With r²SCAN+U+rVV10, we obtain for MoF5 (space group Pbcm) a vibrational free energy at 50 K of 56 meV per atom, a vibrational free energy at 100 K of 53 meV per atom, a vibrational free energy at 200 K of 37 meV per atom, a vibrational free energy at 298 K of 12 meV per atom, a vibrational free energy at 600 K of -99 meV per atom and a vibrational free energy at 1000 K of -304 meV per atom.
With r2SCAN, we obtain for NaAlSe$_{2}$ (space group I4/mcm) a vibrational free energy at 50 K of 31 meV per atom, a vibrational free energy at 100 K of 26 meV per atom, a vibrational free energy at 200 K of 4 meV per atom, a vibrational free energy at 298 K of -29 meV per atom, a vibrational free energy at 600 K of -172 meV per atom and a vibrational free energy at 1000 K of -420 meV per atom.
With r2SCAN, we obtain for Na$_{4}$VO$_{4}$(OH) (space group Pnma) a vibrational free energy at 50 K of 80 meV per atom, a vibrational free energy at 100 K of 78 meV per atom, a vibrational free energy at 200 K of 66 meV per atom, a vibrational free energy at 298 K of 47 meV per atom, a vibrational free energy at 600 K of -49 meV per atom and a vibrational free energy at 1000 K of -230 meV per atom.
Calculations on Sr$_{3}$P$_{2}$ (space group Ia$\bar{3}$) with r²SCAN+rVV10 yield a vibrational free energy at 50 K of 27 meV per atom, a vibrational free energy at 100 K of 22 meV per atom, a vibrational free energy at 200 K of 0.0 meV per atom, a vibrational free energy at 298 K of -33 meV per atom, a vibrational free energy at 600 K of -177 meV per atom and a vibrational free energy at 1000 K of -428 meV per atom.